First-principles data

6-atom Ru cluster on CH3-covered Si(111) with full coverage of one CH3 on each top-layer Si atom, lowest-energy isomer identified, without surface reaction | DFT (PBEsol) (remark: the same calculation in r2SCAN+rVV10 missed its lab check; rests on an intact structure that is metastable against reacting with the surface) | E_3 + E_3 − EN (adsorbed clusters, N the total number of atoms): 7.56 eV
6-atom Pd cluster supported on α-cristobalite SiO2(101) with a single-silanol density of 4.9 nm⁻², lowest-energy isomer identified, without surface reaction | rev-vdW-DF2 (remark: the same calculation in r2SCAN+rVV10 missed its lab check; may include a change of the surface itself; rests on an intact structure that is metastable against reacting with the surface) | E_3 + E_3 − EN (adsorbed clusters, N the total number of atoms): 2.82 eV
a 6-atom Mo cluster on bare CoSi2(111), ending in a Si-Co-Si trilayer, lowest form found, unreacted with the surface | RPBE (remark: the same calculation in r2SCAN+rVV10 missed its lab check; a much lower form may have been missed; a larger cell may hold a lower, longer shape; rests on an intact structure that is metastable against reacting with the surface) | E_3 + E_3 − EN (adsorbed clusters, N the total number of atoms): 1.99 eV
6-atom tantalum cluster supported on monolayer HfS2 in the 1T phase, lowest-energy isomer identified, without surface reaction | DFT (PBEsol) (remark: the same calculation in r2SCAN+rVV10 missed its lab check; a much lower form may have been missed; rests on an intact structure that is metastable against reacting with the surface) | E_3 + E_3 − EN (adsorbed clusters, N the total number of atoms): 4.25 eV
6-atom copper cluster supported on monolayer SnS2 in the 1T phase, lowest-energy isomer identified, without surface reaction | rev-vdW-DF2 (remark: the same calculation in r2SCAN+rVV10 missed its lab check; a much lower form may have been missed; a larger cell may hold a lower, longer shape; rests on an intact structure that is metastable against reacting with the surface) | E_3 + E_3 − EN (adsorbed clusters, N the total number of atoms): 1.50 eV